Q: What does LDA give for Ca2MgPd4Al3 [#115]?
A: The density of states within about 0.2 eV of the Fermi energy is 0.450 states/eV per atom.

Task: estimate the r²SCAN+SOC result for LaRuPbSi [P21/m].
Answer: density of states within about 0.2 eV of the Fermi energy 0.389 states/eV per atom

Task: estimate the r²SCAN+D3(BJ) result for Hf2TiSe6 [#148].
Answer: volume per atom 24.0 A^3/atom

Q: What does SOGGA give for HgInPTe [R3m]?
A: The elastic modulus C33 is 101.3 GPa, the elastic modulus C44 is 15.81 GPa, the isotropic Poisson ratio (VRH) is 0.338, the polycrystalline longitudinal sound velocity is 3.450 km s⁻¹, the S-wave velocity of the polycrystalline material is 1.706 km s⁻¹ and the Debye temperature derived from elastic moduli is 185.3 K.

Task: estimate the HISS+SOC result for XeF3 [P21/c].
Answer: computed E_g 5.01 eV

Task: estimate the rVV10 result for TaNbVWTe8 [#8] (under biaxial strain of +4.5% in the (100) plane).
Answer: total magnetic moment per atom 0.15 μB/atom

Q: What does OFR2 give for MnAl6Ge2 [P-62m]?
A: The formation energy is -0.04 eV per atom.

Task: estimate the rigid-ion Morse (force field) result for SrAl2SnO6 [#155].
Answer: volume per atom 10.5 A^3/atom

Task: estimate the PET-OMat-S (machine-learned potential) result for ScNi2InN [#123] (remark: without LO-TO splitting).
Answer: top zone-centre optical mode 570 cm⁻¹

Task: estimate the r2SCAN result for OsAlO4 [#14] (remark: doubtful).
Answer: formation energy -1.98 eV per atom

Q: What does HSE06 give for IrCuAl2 [#67] (-2.4% strain along the [010] axis, no transverse cell relaxation)?
A: The density of states within about 0.2 eV of the Fermi energy is 0.054 states/eV per atom, the strain energy E_s is 9.023 meV atom⁻¹ and the uniaxial normal stress (compression negative) is -9.243 GPa.

Task: estimate the GLLB-SC result for Ag2ZnSnS4 [I-42m] (at 3 GPa).
Answer: computed smallest direct gap 1.375 eV

Q: What does PBEsol give for Ti3Co2NiSi3 [#8] (under biaxial strain of +1.5% in the (001) plane)?
A: The density of states within about 0.2 eV of the Fermi energy is 0.680 states/eV per atom, the strain energy E_s is 3.610 meV atom⁻¹ and the half-trace of the in-plane stress tensor (compression negative) is 2.266 GPa.

Q: What does PBEsol give for NdNi2Al5 [#71]?
A: The formation energy is -0.58 eV per atom.

Task: estimate the PBEsol result for MgSn3 [#221].
Answer: calculated density 6.349 g/cm3, mean distance to the closest neighbouring atom 3.277 Å, a-axis length 4.634 Å and average distance from the Mg site to its 12 nearest neighbors 3.277 Å

Q: What does PET-MAD-S 1.6 (machine-learned potential) give for Au6Cd [R-3]?
A: The volume per atom is 18.3 A^3/atom.

Task: estimate the PBEsol result for Ga5ScN6 [#25].
Answer: compression modulus 178 GPa

Q: What does mBEEF give for RhCo3Ni2Pt6 [#139] (remark: doubtful: it includes the strain energy of another functional's geometry)?
A: The formation energy is -0.18 eV per atom.

Q: What does PET-OMat-S (machine-learned potential) give for Pb3V2O7 [#139]?
A: The minimum optical phonon frequency ω_min at the Γ point (imaginary modes negative) is -51.88 cm⁻¹.

Q: What does PBEsol give for Ti2Mo2C3 [#160]?
A: The formation energy is -0.46 eV per atom.

Q: What does vdW-DF-cx give for KFeF6 [#148]?
A: The largest single-site spin moment (m_max) is 2.287 Bohr magnetons.

Task: estimate the HSE06 result for SbPTe2S4 [#1] (with the lattice vectors of AsPTe2S4).
Answer: computed smallest direct gap 1.405 eV

Q: What does r2SCAN give for Y3RuSn3Ge2 [#189] (under uniaxial strain of -1.5% in the [1-100] direction)?
A: The density of states within about 0.2 eV of the Fermi energy is 0.478 states/eV per atom and the uniaxial normal stress (compression negative) is 2.208 GPa.

Task: estimate the r2SCAN result for Sn3SiC [Ima2] (at 2 GPa).
Answer: volume per atom 20.1 A^3/atom